Task: estimate the HSE result for monoclinic Cu3GeTa2NbO11 (C2/c, #15) (temperature: 400).
Answer: HSE06-BTE average κ_lat at 400 K with no isotope scattering 1.95 W/m-K, fractional four-phonon scattering rate Γ4/Γ_tot of heat-carrying phonons at 400 K from the HSE06 Boltzmann transport equation (BTE) 26.8 % and phonon mean-free-path at a normalised accumulated thermal conductivity of 0.5 at 400 K (Peierls–Boltzmann equation, HSE06) 5.4 nm